Formula, Space group, Theory, Remark, Result
MoTl2F5, "C2/c, monoclinic", r2SCAN+U, -, energy above hull 0.0 meV/atom; density 6.88 g/cm³; formation energy with spin-orbit coupling -2.355 eV/atom
K3La2BiTe6, C2/m, r2SCAN+rVV10, -, volume 37.8 Å³ per atom
Sn5InFe3, "P6/mmm, hexagonal", r²SCAN, -, absorption of a small sphere in water (400 to 700 nm) 12 μm²/μm³; absorption of a small sphere in water (700 to 1350 nm) 3.9 μm²/μm³
ordered TiCu2Ga0.5Al0.5, "P4/mmm, tetragonal", r²SCAN, -, quadrupole coupling size (Ga) 1.27 MHz; highest NQR line (Ga) 0.633 MHz; field gradient Vzz (Al) -0.08 ×10²¹ V/m²; field gradient's asymmetry (Al) 0.00; quadrupole coupling size (Al) 0.271 MHz; highest NQR line (Al) 0.081 MHz
PtNi2Co, "Cm, monoclinic", r²SCAN, -, volume 12.0 Å³ per atom
Cu2MgAs2, "I4/mmm, tetragonal", r²SCAN, -, nearest neighbours (Cu–As) 2.46 Å; nearest neighbours (Mg–As) 3.01 Å
RuHf8Te6, "Pmmn, orthorhombic", r²SCAN, -, field gradient Vzz (Ru) 10.4 ×10²¹ V/m²; field gradient's asymmetry (Ru) 0.11; quadrupole coupling size (Ru) 116 MHz; highest NQR line (Ru) 34.8 MHz
RuTcHf2, "Fm-3m, cubic", r²SCAN, -, volume 16.9 Å³ per atom
Y8As4P3S, R-3m, r²SCAN, "metallic, and in good metals electrons carry most of the heat", bulk over shear modulus 1.41; longitudinal sound speed 5.83 km/s; transverse sound speed 3.52 km/s; mean sound speed 3.89 km/s; Debye temperature 404 K; minimum lattice thermal conductivity 0.87 W/(m K)
LaCrGeO5, Pbam, HSE, -, calculated band gap 4.24 eV
PdP3O9, "Cc, monoclinic", r2SCAN shifted to the HSE06 gap, -, refractive index at 589 nm (at 62° from c) 1.90; refractive index at 589 nm (at 23° from a) 1.92; refractive index at 589 nm (along b) 1.93
Ga9Rh2Sc3, "Immm, orthorhombic", r²SCAN, -, mean interband ε2 from 800 to 2500 nm 30